Simulation summary

Q: What does r²SCAN on HSE06 geometries give for C on N's site next to Ca on Al's site in wurtzite AlN (space group P63mc) (charge +1, spin 1/2, about Cs symmetry, nucleus: Al with 4 N at 1.85 to 1.91 Å, 1.91 Å from the atom with the most spin, mean of 2 alike) (remark: this charge is never the stable one; the isotropic part lacks core polarization)?
A: The isotropic ²⁷Al hyperfine coupling a is -26.1 MHz and the axial ²⁷Al hyperfine coupling b (A∥ = a + 2b) is 0.62 MHz.

Q: What does DD-PBE0 on HSE06 geometries give for a tantalum interstitial defect in alpha-Al2O3 (charge +1, spin 1, about S6 symmetry, nucleus: Al with 6 O at 1.82 to 2.01 Å, 2.87 Å from the atom with the most spin, mean of 6 alike) (remark: the isotropic part lacks core polarization)?
A: The isotropic ²⁷Al hyperfine coupling a is 1.80 MHz and the axial ²⁷Al hyperfine coupling b (A∥ = a + 2b) is 0.65 MHz.